First-principles data

Within ωB97X-D3(BJ), the gas-phase ligand exchange MoH(O)2Cl + AlH3 → MoH2(O)2 + AlH2Cl is found to have a r_Mo–H (new bond in product 1) of 1.72 angstrom, a Mo–H Mayer bond order in the first product (new bond) of 0.94, a Hirshfeld atomic charge of molybdenum in product 1 of 0.86 e, a new Al–Cl bond length in the second product of 2.10 angstrom, a MBO of the newly formed Al–Cl bond in product 2 of 1.18 and a partial atomic charge of aluminum in the second product (Hirshfeld method) of 0.52 e.

Within RPBE at r²SCAN's lattice, Se on As's site next to interstitial H in zinc-blende GaAs (F-43m) (charge 0, C3v symmetry) is found to have a length of the H–Ga bond at the defect center in a supercell of 64 lattice sites with single-k-point sampling of 1.635 angstrom.

Within r²SCAN on HSE06 geometries, Ti on Si's site next to interstitial F in 4H-SiC (P63mc) (4H polytype, charge 0, spin 1/2, on the quasi-cubic site of Si, about Cs symmetry, nucleus: C with 4 Si at 1.91 to 1.99 Å and 1 Ti at 2.20 Å, 2.2 Å from the atom with the most spin) (remark: this charge is never the stable one; in a test radical the isotropic part was over 25% off the all-electron value) is found to have an isotropic ¹³C hyperfine coupling constant of -6.47 MHz and a ¹³C anisotropic hyperfine parameter b (A∥ = a + 2b) of 4.17 MHz.

Within transition-state theory on ωB97M-V//r²SCAN+rVV10, the reaction O-H* + AlMe2(OiPr) → O-AlMe(OiPr)* + CH4 (first ligand exchange) on germanium (100)-(2×1) surface passivated with one OH and one H per dimer, OH groups in a line on one side of the dimer row (1.28 nm² cell) (remark: r2SCAN+rVV10 missed its lab check on barriers) is found to have a log k (base 10, s⁻¹) referenced to the adsorbed state, T = 100 °C of -0.7, a log k (base 10, s⁻¹) referenced to the adsorbed state, T = 200 °C of 2.3, a log k (base 10, s⁻¹) referenced to the adsorbed state, T = 300 °C of 4.2 and a log k (base 10, s⁻¹) referenced to the adsorbed state, T = 400 °C of 5.6.